When Cr2F5 in C2/c (-0.75% uniaxial strain along [010]) is calculated with revPBE, the magnetic moment is 1.00 μB/atom.

We ran DFT-r2SCAN on cubic MnCoCr₄O₈ in F4̄3m and found that its magnetic moment is 0.29 μB/atom.